Relaxed structures from a DFT study of N in place of O at the 180° domain wall on (21-30) in wurtzite ZnO

They can include metastable forms and reference structures, such as a clean host or a free molecule. Learned potentials proposed many of the starting structures, and made any amorphous part.

The defect with the wall at one place (NO107Zn108, charge -1), relaxed in r2SCAN+rVV10:
216
Lattice="10.3901 0 0 0 8.5351 0 -0.0003 3.0373 28.6637" pbc="T T T"
O 2.862 0.245 0.385
O 8.055 0.245 0.385
Zn 4.891 0.268 0.4
Zn 10.084 0.27 0.401
O 0.261 2.08 0.753
Zn 2.291 2.051 0.756
O 5.456 2.08 0.752
Zn 7.485 2.052 0.756
O 2.852 5.739 1.458
O 8.046 5.738 1.459
Zn 4.878 5.752 1.481
Zn 10.072 5.753 1.482
O 0.276 7.577 1.795
Zn 2.25 7.561 1.778
O 5.471 7.576 1.796
Zn 7.445 7.562 1.781
O 2.868 2.691 2.499
Zn 4.839 2.697 2.498
O 8.062 2.691 2.501
Zn 10.033 2.699 2.497
Zn 2.241 4.518 2.849
O 0.269 4.521 2.861
O 5.465 4.52 2.861
Zn 7.437 4.518 2.853
O 2.86 8.179 3.543
O 8.053 8.178 3.547
Zn 4.83 8.186 3.56
Zn 10.023 8.189 3.558
O 0.261 1.478 3.904
Zn 2.232 1.468 3.909
O 5.457 1.477 3.905
Zn 7.427 1.469 3.913
O 2.857 5.126 4.609
Zn 4.828 5.13 4.627
O 8.051 5.126 4.614
Zn 10.022 5.132 4.627
O 0.259 6.962 4.949
Zn 2.231 6.957 4.954
O 5.455 6.96 4.953
Zn 7.427 6.958 4.962
O 2.857 2.08 5.658
Zn 4.828 2.082 5.674
O 8.05 2.08 5.664
Zn 10.022 2.086 5.671
O 0.259 3.911 6.019
Zn 2.231 3.907 6.025
O 5.454 3.909 6.019
Zn 7.426 3.908 6.034
O 2.857 7.566 6.703
Zn 4.828 7.567 6.726
O 8.049 7.567 6.715
Zn 10.022 7.573 6.72
O 0.259 0.864 7.062
Zn 2.232 0.858 7.077
O 5.454 0.859 7.067
Zn 7.425 0.86 7.086
O 2.859 4.513 7.773
Zn 4.832 4.515 7.797
O 8.052 4.513 7.784
Zn 10.026 4.518 7.797
Zn 2.229 6.344 8.12
O 5.46 6.346 8.113
Zn 7.43 6.345 8.137
O 0.259 6.35 8.103
O 2.862 1.466 8.82
Zn 4.833 1.47 8.843
O 8.054 1.465 8.831
Zn 10.026 1.477 8.837
O 0.257 3.299 9.187
Zn 2.225 3.29 9.191
O 5.468 3.292 9.181
Zn 7.44 3.294 9.214
O 8.057 6.948 9.888
Zn 10.033 6.95 9.891
O 2.876 6.96 9.853
Zn 4.845 6.954 9.897
O 0.269 8.777 10.209
Zn 2.238 8.775 10.246
O 5.473 8.78 10.228
Zn 7.445 8.779 10.266
O 2.877 3.897 10.928
Zn 4.846 3.905 10.965
O 8.071 3.901 10.964
Zn 10.054 3.916 10.999
O 0.282 5.738 11.24
Zn 2.293 5.729 11.261
O 5.436 5.727 11.271
Zn 7.469 5.726 11.305
O 2.866 9.387 11.969
Zn 4.891 9.405 11.992
O 8.047 9.4 11.998
Zn 10.085 9.403 11.98
O 0.29 2.656 12.326
Zn 2.301 2.666 12.342
O 5.441 2.683 12.345
Zn 7.477 2.676 12.383
O 2.373 6.339 13.101
Zn 0.294 6.278 13.174
Zn 5.437 6.333 13.161
O 7.441 6.336 13.15
Zn 2.881 8.148 13.503
Zn 8.113 8.107 13.506
O 10.133 8.147 13.458
O 4.912 8.166 13.502
O 2.375 3.248 14.195
Zn 0.298 3.321 14.22
Zn 5.437 3.294 14.229
O 7.439 3.287 14.231
Zn 2.846 5.107 14.54
Zn 8.188 5.103 14.528
N 10.101 5.095 14.534
O 4.838 5.114 14.55
Zn 0.316 8.72 15.23
Zn 5.547 8.768 15.241
O 7.516 8.769 15.249
O 2.295 8.754 15.255
Zn 2.917 2.044 15.606
O 4.892 2.043 15.625
O 10.108 2.011 15.598
Zn 8.142 2.076 15.573
Zn 0.311 5.692 16.242
O 2.321 5.727 16.34
Zn 5.5 5.719 16.293
O 7.452 5.728 16.314
Zn 8.138 7.528 16.645
Zn 2.93 7.547 16.662
O 10.104 7.549 16.695
O 4.903 7.561 16.664
Zn 0.324 2.677 17.334
O 2.302 2.666 17.376
Zn 5.549 2.672 17.357
O 7.518 2.674 17.363
Zn 2.927 4.496 17.711
O 4.902 4.491 17.725
Zn 8.142 4.518 17.677
O 10.108 4.496 17.752
Zn 0.349 8.166 18.416
O 2.323 8.169 18.439
Zn 5.545 8.162 18.404
O 7.515 8.166 18.423
Zn 2.947 9.996 18.768
O 4.92 9.99 18.783
Zn 8.148 9.993 18.753
O 10.118 9.996 18.786
Zn 0.352 5.119 19.471
O 2.326 5.116 19.495
Zn 5.55 5.114 19.456
O 7.519 5.116 19.474
Zn 2.953 6.943 19.821
O 4.926 6.943 19.834
Zn 8.148 6.944 19.81
O 10.12 6.948 19.849
Zn 0.357 10.61 20.523
O 2.331 10.605 20.547
Zn 5.556 10.604 20.523
O 7.527 10.603 20.535
Zn 2.96 3.898 20.879
O 4.932 3.897 20.889
Zn 8.154 3.9 20.862
O 10.124 3.9 20.903
Zn 0.363 7.562 21.586
O 2.336 7.557 21.598
Zn 5.558 7.557 21.575
O 7.53 7.557 21.59
Zn 2.962 9.385 21.935
O 4.934 9.385 21.949
Zn 8.158 9.385 21.927
O 10.129 9.39 21.953
Zn 0.365 4.513 22.642
Zn 5.562 4.511 22.633
O 7.532 4.509 22.641
O 2.337 4.511 22.652
Zn 2.964 6.337 22.99
O 4.936 6.339 23
Zn 8.158 6.337 22.983
O 10.13 6.341 23.007
Zn 0.364 10 23.701
O 2.338 9.995 23.709
Zn 5.561 9.997 23.698
O 7.533 9.995 23.703
Zn 2.966 3.288 24.04
Zn 8.16 3.289 24.033
O 4.937 3.293 24.053
O 10.13 3.294 24.059
Zn 5.562 6.953 24.747
O 2.337 6.946 24.759
O 7.532 6.945 24.755
Zn 0.366 6.955 24.753
Zn 2.965 8.771 25.101
O 4.935 8.778 25.115
Zn 8.16 8.771 25.097
O 10.13 8.78 25.118
Zn 0.358 3.906 25.814
O 2.331 3.903 25.805
Zn 5.554 3.904 25.81
O 7.526 3.903 25.801
Zn 2.957 5.726 26.164
O 4.928 5.732 26.162
Zn 8.151 5.726 26.162
O 10.122 5.733 26.165
Zn 0.35 9.397 26.881
O 2.325 9.382 26.866
Zn 5.546 9.396 26.879
O 7.52 9.382 26.864
Zn 2.919 11.205 27.181
O 4.945 11.219 27.204
Zn 8.113 11.206 27.18
O 10.139 11.219 27.206
O 2.34 6.344 27.91
O 7.535 6.344 27.909
Zn 0.311 6.373 27.906
Zn 5.506 6.372 27.904
Zn 2.907 8.155 28.26
O 4.936 8.179 28.277
Zn 8.101 8.156 28.261
O 10.13 8.18 28.278

The defect with the wall at one place (NO107Zn108, charge -1), relaxed in r2SCAN+rVV10:
216
Lattice="10.3901 0 0 0 8.5351 0 -0.0003 3.0373 28.6637" pbc="T T T"
O 2.858 0.242 0.386
O 8.051 0.242 0.384
Zn 4.887 0.265 0.401
Zn 10.081 0.266 0.401
Zn 2.287 2.049 0.757
Zn 7.482 2.05 0.756
O 0.258 2.077 0.754
O 5.453 2.077 0.754
O 2.848 5.736 1.457
Zn 4.874 5.749 1.48
O 8.042 5.736 1.456
Zn 10.069 5.75 1.48
O 0.273 7.574 1.796
Zn 2.247 7.559 1.782
O 5.467 7.573 1.798
Zn 7.441 7.559 1.78
O 2.865 2.687 2.501
Zn 4.836 2.694 2.5
O 8.059 2.687 2.501
Zn 10.031 2.695 2.499
Zn 2.238 4.515 2.85
O 0.266 4.518 2.86
O 5.461 4.518 2.861
Zn 7.433 4.515 2.85
O 2.857 8.175 3.547
O 8.051 8.176 3.546
Zn 4.826 8.183 3.564
Zn 10.021 8.185 3.56
O 0.259 1.475 3.906
Zn 2.23 1.465 3.913
O 5.453 1.474 3.909
Zn 7.424 1.466 3.914
O 2.854 5.125 4.609
Zn 4.824 5.129 4.627
O 8.048 5.125 4.61
Zn 10.019 5.131 4.625
O 0.256 6.961 4.952
Zn 2.229 6.955 4.962
O 5.451 6.959 4.958
Zn 7.423 6.956 4.961
O 2.853 2.077 5.663
Zn 4.825 2.079 5.679
O 8.047 2.077 5.665
Zn 10.019 2.082 5.674
O 0.255 3.909 6.016
Zn 2.226 3.905 6.024
O 5.45 3.907 6.018
Zn 7.422 3.906 6.027
O 2.853 7.565 6.712
Zn 4.824 7.566 6.732
O 8.046 7.566 6.711
Zn 10.019 7.572 6.723
O 0.256 0.863 7.068
Zn 2.228 0.857 7.084
O 5.45 0.859 7.075
Zn 7.422 0.858 7.087
O 2.854 4.514 7.77
Zn 4.825 4.514 7.793
O 8.048 4.516 7.774
Zn 10.02 4.519 7.791
O 0.257 6.348 8.107
Zn 2.228 6.343 8.134
O 5.45 6.344 8.123
Zn 7.421 6.346 8.133
O 2.857 1.467 8.83
O 8.05 1.467 8.832
Zn 10.024 1.476 8.846
Zn 4.83 1.467 8.855
O 0.255 3.303 9.18
Zn 2.223 3.295 9.19
O 5.46 3.295 9.18
Zn 7.432 3.297 9.201
O 2.864 6.948 9.874
Zn 4.833 6.952 9.905
O 8.045 6.954 9.874
Zn 10.016 6.957 9.884
O 0.26 8.779 10.219
Zn 2.228 8.77 10.244
O 5.462 8.778 10.24
Zn 7.432 8.78 10.259
O 2.87 3.91 10.925
O 8.065 3.904 10.944
Zn 4.839 3.906 10.961
Zn 10.043 3.911 10.986
O 0.269 5.746 11.254
Zn 2.231 5.732 11.307
O 5.463 5.73 11.293
Zn 7.444 5.735 11.322
O 2.886 9.367 11.984
Zn 4.856 9.385 12.03
O 8.056 9.405 12.005
Zn 10.033 9.388 12.009
O 0.287 2.65 12.306
Zn 2.298 2.66 12.317
O 5.434 2.679 12.336
Zn 7.465 2.695 12.358
O 2.862 6.351 13.03
O 8.022 6.356 13.038
Zn 4.886 6.35 13.065
Zn 10.125 6.316 13.086
Zn 7.496 8.149 13.409
O 0.259 8.181 13.38
Zn 2.276 8.155 13.393
O 5.454 8.167 13.416
O 2.39 3.237 14.171
Zn 0.314 3.311 14.194
Zn 5.442 3.308 14.213
O 7.451 3.29 14.214
N 10.188 5.092 14.544
Zn 2.782 5.098 14.553
O 4.847 5.104 14.566
Zn 8.23 5.06 14.585
Zn 0.287 8.727 15.266
O 2.323 8.753 15.264
Zn 5.51 8.777 15.281
O 7.53 8.781 15.27
Zn 2.922 2.039 15.59
O 10.112 2.02 15.589
O 4.898 2.055 15.617
Zn 8.143 2.076 15.564
Zn 0.33 5.702 16.258
Zn 5.511 5.715 16.279
O 7.467 5.726 16.311
O 2.337 5.729 16.352
Zn 8.137 7.532 16.638
O 10.104 7.549 16.704
Zn 2.938 7.55 16.656
O 4.912 7.553 16.673
Zn 0.332 2.687 17.326
O 2.31 2.67 17.364
Zn 5.557 2.678 17.352
O 7.525 2.681 17.357
Zn 2.945 4.492 17.715
O 4.917 4.495 17.727
Zn 8.148 4.519 17.687
O 10.113 4.501 17.755
Zn 0.356 8.172 18.424
O 2.328 8.169 18.438
Zn 5.553 8.163 18.413
O 7.521 8.165 18.423
Zn 8.152 9.995 18.745
Zn 2.95 9.999 18.757
O 4.925 9.993 18.775
O 10.122 10.003 18.776
Zn 0.359 5.12 19.474
O 2.332 5.115 19.494
Zn 5.554 5.116 19.459
O 7.524 5.119 19.477
Zn 2.956 6.944 19.819
O 4.929 6.944 19.836
Zn 8.153 6.947 19.811
O 10.124 6.95 19.849
Zn 0.359 10.612 20.517
O 2.333 10.605 20.539
Zn 5.557 10.604 20.518
O 7.529 10.604 20.528
Zn 2.962 3.896 20.878
O 4.933 3.897 20.889
Zn 8.156 3.898 20.862
O 10.125 3.9 20.902
Zn 0.364 7.562 21.587
O 2.336 7.557 21.597
Zn 5.559 7.558 21.578
O 7.53 7.558 21.59
Zn 2.961 9.385 21.93
O 4.934 9.387 21.945
Zn 8.157 9.387 21.923
O 10.129 9.392 21.947
Zn 0.364 4.513 22.642
Zn 5.561 4.51 22.633
O 7.531 4.508 22.64
O 2.337 4.509 22.65
Zn 2.963 6.336 22.989
O 4.935 6.338 23
Zn 8.157 6.336 22.983
O 10.128 6.341 23.006
Zn 0.362 9.999 23.697
O 2.336 9.993 23.704
Zn 5.558 9.996 23.695
O 7.531 9.993 23.699
Zn 2.964 3.286 24.039
Zn 8.158 3.288 24.032
O 4.934 3.292 24.052
O 10.127 3.293 24.058
Zn 5.558 6.952 24.748
O 2.334 6.944 24.758
O 7.529 6.943 24.754
Zn 0.363 6.954 24.753
Zn 2.962 8.77 25.098
O 4.932 8.778 25.113
Zn 8.156 8.77 25.094
O 10.126 8.779 25.114
Zn 0.355 3.903 25.814
O 2.327 3.9 25.804
Zn 5.55 3.902 25.81
O 7.522 3.9 25.8
Zn 2.953 5.724 26.164
O 4.924 5.73 26.162
Zn 8.147 5.724 26.161
O 10.118 5.731 26.165
Zn 0.346 9.395 26.879
O 2.321 9.38 26.864
Zn 5.542 9.394 26.878
O 7.516 9.38 26.862
Zn 2.915 11.203 27.182
O 4.941 11.217 27.205
Zn 8.109 11.204 27.179
O 10.135 11.217 27.206
O 2.336 6.341 27.911
O 7.531 6.341 27.909
Zn 0.307 6.37 27.907
Zn 5.502 6.369 27.905
Zn 2.903 8.153 28.26
O 4.932 8.177 28.276
Zn 8.097 8.153 28.258
O 10.126 8.177 28.276

The defect with the wall at one place (NO107Zn108, charge -1), relaxed in r2SCAN+rVV10:
216
Lattice="10.3901 0 0 0 8.5351 0 -0.0003 3.0373 28.6637" pbc="T T T"
O 2.859 0.241 0.389
O 8.053 0.242 0.387
Zn 4.888 0.266 0.405
Zn 10.083 0.266 0.405
Zn 2.289 2.049 0.759
Zn 7.483 2.049 0.757
O 0.26 2.078 0.755
O 5.454 2.078 0.755
O 2.849 5.735 1.461
Zn 4.875 5.749 1.484
O 8.043 5.736 1.459
Zn 10.07 5.75 1.484
O 0.274 7.574 1.8
Zn 2.248 7.558 1.786
O 5.468 7.573 1.801
Zn 7.442 7.558 1.782
O 2.864 2.688 2.504
Zn 4.836 2.694 2.501
O 8.059 2.688 2.501
Zn 10.031 2.696 2.5
O 0.266 4.518 2.864
Zn 2.239 4.515 2.855
O 5.461 4.518 2.864
Zn 7.434 4.515 2.852
O 8.051 8.175 3.548
O 2.856 8.175 3.552
Zn 4.825 8.183 3.567
Zn 10.021 8.185 3.564
O 0.258 1.475 3.907
Zn 2.229 1.466 3.916
O 5.452 1.474 3.909
Zn 7.423 1.465 3.912
O 2.852 5.124 4.616
Zn 4.823 5.129 4.63
O 8.048 5.124 4.611
Zn 10.019 5.13 4.63
O 0.256 6.96 4.956
Zn 2.228 6.955 4.968
O 5.449 6.958 4.961
Zn 7.422 6.955 4.961
O 2.851 2.078 5.667
Zn 4.822 2.08 5.678
O 8.046 2.078 5.662
Zn 10.018 2.083 5.675
O 0.254 3.909 6.022
Zn 2.225 3.906 6.035
O 5.448 3.907 6.023
Zn 7.42 3.905 6.028
O 2.85 7.564 6.721
Zn 4.821 7.565 6.735
O 8.045 7.565 6.711
Zn 10.018 7.57 6.728
O 0.253 0.863 7.067
Zn 2.225 0.858 7.087
O 5.448 0.859 7.072
Zn 7.42 0.857 7.08
O 2.851 4.514 7.782
Zn 4.822 4.515 7.797
O 8.046 4.514 7.774
Zn 10.019 4.518 7.798
O 0.256 6.347 8.112
Zn 2.227 6.345 8.148
O 5.448 6.345 8.127
Zn 7.419 6.343 8.131
O 2.854 1.469 8.831
Zn 4.825 1.468 8.848
O 8.046 1.468 8.824
Zn 10.019 1.476 8.844
O 0.254 3.299 9.187
Zn 2.224 3.297 9.21
O 5.454 3.294 9.185
Zn 7.427 3.297 9.202
Zn 4.827 6.949 9.911
O 2.858 6.952 9.891
O 8.049 6.952 9.872
Zn 10.023 6.954 9.894
O 0.262 8.781 10.216
O 5.453 8.78 10.235
Zn 7.423 8.776 10.241
Zn 2.23 8.782 10.254
O 8.067 3.901 10.939
O 2.853 3.901 10.951
Zn 4.821 3.904 10.962
Zn 10.045 3.913 10.985
O 0.268 5.747 11.267
Zn 2.232 5.735 11.33
O 5.463 5.725 11.289
Zn 7.434 5.726 11.298
O 2.865 9.392 11.997
Zn 4.833 9.389 12.018
O 8.061 9.387 11.98
Zn 10.036 9.377 12.004
O 0.268 2.653 12.343
O 5.471 2.676 12.335
Zn 2.233 2.684 12.396
Zn 7.443 2.678 12.357
O 8.048 6.357 13.028
O 2.918 6.333 13.059
Zn 4.876 6.328 13.093
Zn 10.057 6.308 13.115
Zn 2.283 8.137 13.385
O 0.264 8.171 13.376
O 5.449 8.171 13.395
Zn 7.478 8.166 13.383
O 7.991 3.248 14.114
O 2.929 3.31 14.093
Zn 4.937 3.331 14.106
Zn 10.072 3.325 14.127
Zn 2.155 5.089 14.427
N 0.197 5.104 14.48
O 5.536 5.125 14.461
Zn 7.603 5.114 14.473
O 2.334 8.779 15.248
Zn 0.297 8.736 15.253
O 7.516 8.743 15.26
Zn 5.49 8.776 15.259
Zn 8.085 2.019 15.623
O 10.098 2.001 15.621
Zn 2.905 2.059 15.593
O 4.942 2.057 15.618
Zn 0.27 5.7 16.287
O 2.375 5.733 16.336
Zn 5.501 5.725 16.316
O 7.525 5.725 16.348
Zn 2.93 7.543 16.631
Zn 8.152 7.537 16.649
O 4.915 7.554 16.665
O 10.116 7.557 16.702
Zn 0.342 2.683 17.322
O 2.32 2.675 17.358
Zn 5.548 2.679 17.352
O 7.519 2.674 17.38
Zn 2.941 4.51 17.692
O 4.924 4.498 17.728
Zn 8.159 4.502 17.708
O 10.122 4.494 17.767
Zn 0.37 8.176 18.425
O 2.34 8.174 18.427
Zn 5.554 8.168 18.407
O 7.524 8.169 18.428
Zn 2.955 10.001 18.756
O 4.928 9.995 18.781
Zn 8.164 9.99 18.767
O 10.132 10.004 18.784
Zn 0.374 5.122 19.484
O 2.344 5.114 19.492
Zn 5.559 5.117 19.466
O 7.529 5.117 19.489
Zn 2.963 6.946 19.808
O 4.936 6.947 19.832
Zn 8.159 6.945 19.813
O 10.131 6.951 19.846
Zn 0.368 10.613 20.524
O 2.341 10.606 20.539
Zn 5.563 10.604 20.522
O 7.535 10.605 20.541
Zn 2.969 3.898 20.878
O 4.941 3.897 20.892
Zn 8.163 3.899 20.875
O 10.133 3.901 20.907
Zn 0.371 7.563 21.586
O 2.344 7.556 21.591
Zn 5.565 7.558 21.576
O 7.537 7.558 21.592
Zn 2.967 9.384 21.929
O 4.94 9.386 21.948
Zn 8.164 9.385 21.932
O 10.136 9.391 21.951
Zn 0.372 4.513 22.648
Zn 5.566 4.51 22.637
O 7.537 4.509 22.649
O 2.344 4.509 22.652
Zn 2.968 6.338 22.986
O 4.941 6.34 22.999
Zn 8.163 6.338 22.986
O 10.135 6.342 23.006
Zn 0.368 9.999 23.702
O 2.342 9.993 23.705
Zn 5.563 9.996 23.699
O 7.536 9.993 23.706
Zn 2.969 3.286 24.041
Zn 8.163 3.287 24.039
O 4.939 3.291 24.055
O 10.133 3.292 24.061
Zn 5.563 6.952 24.749
O 2.339 6.944 24.757
O 7.534 6.944 24.756
Zn 0.368 6.954 24.754
Zn 2.966 8.769 25.1
O 4.936 8.778 25.116
Zn 8.161 8.769 25.1
O 10.131 8.779 25.118
Zn 0.359 3.904 25.818
O 2.332 3.9 25.806
Zn 5.554 3.902 25.814
O 7.526 3.9 25.805
Zn 2.956 5.724 26.165
O 4.928 5.731 26.163
Zn 8.151 5.724 26.164
O 10.123 5.731 26.166
Zn 0.35 9.395 26.883
O 2.325 9.379 26.866
Zn 5.545 9.394 26.881
O 7.519 9.38 26.866
Zn 2.918 11.203 27.185
O 4.944 11.217 27.208
Zn 8.113 11.203 27.183
O 10.139 11.217 27.21
O 2.339 6.341 27.912
O 7.533 6.341 27.91
Zn 0.31 6.37 27.909
Zn 5.504 6.37 27.906
Zn 2.905 8.153 28.263
O 4.934 8.177 28.279
Zn 8.1 8.153 28.261
O 10.129 8.177 28.28

The defect with the wall at one place (NO107Zn108, charge -1), relaxed in r2SCAN+rVV10:
216
Lattice="10.3901 0 0 0 8.5351 0 -0.0003 3.0373 28.6637" pbc="T T T"
O 2.859 0.242 0.389
O 8.053 0.242 0.386
Zn 4.888 0.265 0.403
Zn 10.082 0.266 0.403
Zn 2.289 2.049 0.76
Zn 7.483 2.049 0.758
O 0.26 2.076 0.756
O 5.454 2.077 0.755
O 2.85 5.735 1.462
Zn 4.876 5.748 1.484
O 8.044 5.735 1.46
Zn 10.071 5.749 1.484
O 0.275 7.573 1.797
Zn 2.249 7.559 1.785
O 5.469 7.573 1.799
Zn 7.443 7.558 1.781
O 2.866 2.687 2.505
Zn 4.837 2.693 2.502
O 8.061 2.687 2.501
Zn 10.033 2.695 2.501
O 0.268 4.517 2.863
Zn 2.24 4.515 2.857
O 5.463 4.517 2.864
Zn 7.435 4.514 2.853
O 8.053 8.175 3.546
O 2.858 8.175 3.551
Zn 4.828 8.183 3.564
Zn 10.023 8.185 3.562
O 0.261 1.474 3.907
Zn 2.232 1.465 3.918
O 5.455 1.473 3.909
Zn 7.426 1.465 3.913
O 2.855 5.123 4.617
Zn 4.825 5.127 4.631
O 8.051 5.123 4.611
Zn 10.022 5.129 4.63
O 0.259 6.959 4.953
Zn 2.231 6.955 4.967
O 5.452 6.958 4.958
Zn 7.425 6.954 4.958
O 2.854 2.077 5.668
Zn 4.826 2.079 5.679
O 8.049 2.076 5.662
Zn 10.022 2.082 5.675
O 0.258 3.907 6.021
Zn 2.229 3.905 6.036
O 5.452 3.906 6.023
Zn 7.424 3.904 6.028
O 2.854 7.564 6.718
Zn 4.825 7.566 6.731
O 8.049 7.565 6.707
Zn 10.021 7.571 6.724
O 0.257 0.862 7.068
Zn 2.229 0.857 7.09
O 5.452 0.858 7.073
Zn 7.424 0.856 7.082
O 2.856 4.512 7.784
Zn 4.827 4.512 7.799
O 8.051 4.512 7.774
Zn 10.024 4.516 7.798
O 0.261 6.346 8.105
Zn 2.23 6.344 8.144
O 5.452 6.343 8.121
Zn 7.423 6.342 8.125
O 2.858 1.468 8.835
Zn 4.829 1.467 8.85
O 8.051 1.466 8.825
Zn 10.025 1.475 8.845
O 0.259 3.299 9.188
Zn 2.229 3.296 9.213
O 5.459 3.293 9.188
Zn 7.433 3.295 9.202
Zn 4.83 6.948 9.902
O 2.861 6.953 9.885
O 8.053 6.953 9.864
Zn 10.026 6.954 9.884
O 0.266 8.779 10.217
O 5.457 8.777 10.236
Zn 7.43 8.776 10.247
Zn 2.235 8.781 10.262
O 8.07 3.9 10.941
O 2.861 3.902 10.956
Zn 4.831 3.9 10.969
Zn 10.049 3.91 10.989
O 0.273 5.748 11.258
Zn 2.237 5.739 11.326
O 5.467 5.726 11.28
Zn 7.438 5.73 11.289
O 2.869 9.383 12.005
Zn 4.836 9.386 12.014
O 8.059 9.382 11.986
Zn 10.032 9.38 11.998
O 0.275 2.651 12.34
O 5.469 2.674 12.347
Zn 2.239 2.679 12.388
Zn 7.441 2.676 12.355
O 8.044 6.362 13.019
O 2.923 6.339 13.053
Zn 4.881 6.322 13.081
Zn 10.051 6.301 13.097
Zn 2.249 8.141 13.424
O 0.282 8.174 13.384
O 5.476 8.171 13.41
Zn 7.45 8.17 13.421
O 8.049 3.239 14.113
O 2.926 3.288 14.119
Zn 4.886 3.307 14.137
Zn 10.06 3.309 14.152
Zn 2.154 5.099 14.408
O 5.534 5.109 14.442
N 0.198 5.103 14.463
Zn 7.6 5.109 14.452
Zn 10.102 8.743 15.154
O 2.861 8.791 15.163
Zn 4.882 8.802 15.153
O 8.062 8.759 15.172
O 0.262 2.017 15.534
Zn 7.499 2.037 15.521
Zn 2.282 2.076 15.495
O 5.467 2.066 15.535
Zn 0.262 5.711 16.265
O 2.369 5.73 16.323
Zn 5.493 5.729 16.29
O 7.517 5.717 16.328
Zn 2.893 7.527 16.664
O 4.937 7.547 16.669
Zn 8.109 7.515 16.685
O 10.124 7.544 16.717
Zn 0.301 2.692 17.365
O 2.334 2.682 17.378
Zn 5.508 2.688 17.386
O 7.535 2.676 17.388
Zn 2.934 4.509 17.682
O 4.919 4.508 17.718
Zn 8.149 4.499 17.697
O 10.113 4.505 17.76
Zn 0.361 8.177 18.421
O 2.332 8.177 18.434
Zn 5.543 8.168 18.399
O 7.513 8.169 18.437
Zn 2.946 10.006 18.755
O 4.921 9.993 18.787
Zn 8.151 9.992 18.763
O 10.12 10.002 18.793
Zn 0.369 5.13 19.479
O 2.338 5.12 19.487
Zn 5.554 5.125 19.459
O 7.523 5.121 19.483
Zn 2.959 6.946 19.817
Zn 8.157 6.944 19.822
O 4.931 6.951 19.835
O 10.126 6.955 19.851
Zn 0.364 10.615 20.532
O 2.336 10.606 20.544
Zn 5.559 10.606 20.529
O 7.529 10.605 20.544
Zn 2.963 3.9 20.871
O 4.935 3.901 20.885
Zn 8.157 3.901 20.867
O 10.127 3.905 20.901
Zn 0.367 7.565 21.591
O 2.339 7.559 21.596
Zn 5.56 7.56 21.578
O 7.532 7.559 21.596
Zn 2.963 9.387 21.934
Zn 8.159 9.387 21.935
O 4.935 9.388 21.951
O 10.131 9.393 21.955
Zn 0.367 4.515 22.643
O 2.339 4.51 22.648
Zn 5.561 4.511 22.633
O 7.532 4.51 22.644
Zn 2.964 6.337 22.988
O 4.936 6.34 23
Zn 8.158 6.337 22.988
O 10.13 6.342 23.008
Zn 0.364 10.001 23.706
O 2.337 9.994 23.709
Zn 5.559 9.998 23.702
O 7.532 9.995 23.708
Zn 2.965 3.289 24.039
Zn 8.159 3.29 24.036
O 4.935 3.294 24.052
O 10.129 3.295 24.059
Zn 5.559 6.952 24.75
O 2.336 6.944 24.759
O 7.529 6.944 24.758
Zn 0.364 6.954 24.756
Zn 2.962 8.77 25.102
O 4.933 8.778 25.117
Zn 8.157 8.77 25.101
O 10.127 8.779 25.119
Zn 0.356 3.904 25.816
O 2.328 3.901 25.805
Zn 5.55 3.903 25.811
O 7.522 3.901 25.803
Zn 2.953 5.724 26.166
O 4.925 5.731 26.163
Zn 8.148 5.724 26.165
O 10.119 5.731 26.167
Zn 0.348 9.395 26.884
O 2.322 9.38 26.868
Zn 5.542 9.394 26.882
O 7.516 9.38 26.867
Zn 2.915 11.204 27.184
O 4.941 11.217 27.206
Zn 8.11 11.204 27.181
O 10.136 11.217 27.207
O 2.337 6.341 27.913
O 7.531 6.342 27.911
Zn 0.308 6.369 27.91
Zn 5.502 6.369 27.907
Zn 2.903 8.153 28.265
O 4.932 8.176 28.28
Zn 8.098 8.153 28.262
O 10.127 8.176 28.28
